Calculated properties

Q: What does HSE12 give for the (110) face of Zr5TiZn4 in P4/mmm, tetragonal (9.2 Å film)?
A: The density of states within about 0.2 eV of the Fermi level is 0.464 states/eV per atom.

Q: What does HSE06 hybrid DFT give for the (010) surface of Ru2Co3Ni2 in Cm (5.3 Å film)?
A: The density of states within about 0.2 eV of the Fermi level is 0.292 states/eV per atom, the spin polarisation near the Fermi level is -22.23 % and the largest spin moment on one atom is 2.315 μB.

Q: What does r2SCAN meta-GGA give for the (101) surface of Fe2Co4CGe2 in I4/mmm (16.5 Å film)?
A: The density of states within about 0.2 eV of the Fermi level is 0.851 states/eV per atom, the spin polarisation near the Fermi level is -42.05 % and the largest spin moment on one atom is 2.555 μB.

Task: estimate the rev-vdW-DF2 result for CuAl5 in Pmmm, orthorhombic.
Answer: density of states within about 0.2 eV of the Fermi level 0.347 states/eV per atom

Task: estimate the HSE06 hybrid DFT result for the (101) face of NiCuIn4 in P4/mmm, tetragonal (7.1 Å film).
Answer: density of states within about 0.2 eV of the Fermi level 0.419 states/eV per atom

Task: estimate the mBEEF result for V3W3Mo2 in Immm, orthorhombic.
Answer: density of states within about 0.2 eV of the Fermi level 0.539 states/eV per atom

Task: estimate the HISS result for the (010) face of AgCu5 in Cmmm, orthorhombic (16.4 Å film) (remark: doubtful).
Answer: density of states within about 0.2 eV of the Fermi level 0.304 states/eV per atom

Q: What does DFT-LDA give for the (100) face of Zr4CoNi in I422, tetragonal (12.7 Å film)?
A: The density of states within about 0.2 eV of the Fermi level is 1.286 states/eV per atom.